DFT results

hexagonal Zr$_{6}$SiSb$_{2}$ (P-62m, hexagonal) by PET-MAD-S 1.6 (machine-learned potential) → G$_{VRH}$ 49.66 GPa, Hill-averaged Young's modulus 128.7 GPa, elastic stiffness constant C$_{11}$ 174.0 GPa, elastic stiffness constant C$_{12}$ 75.68 GPa, elastic stiffness constant C$_{13}$ 78.02 GPa, elastic stiffness constant C$_{33}$ 138.2 GPa
monoclinic Zr$_{2}$Ti$_{4}$MoN$_{7}$ (C2/m, monoclinic) by PET-MAD-S 1.6 (machine-learned potential) → G$_{VRH}$ 125.7 GPa, Hill-averaged Young's modulus 322.0 GPa, isotropic Poisson ratio (VRH) 0.281, aggregate compressional wave velocity V$_{P}$ 7.980 km s⁻¹, polycrystalline shear wave velocity 4.405 km s⁻¹, Debye temperature from elastic wave velocities 669.5 K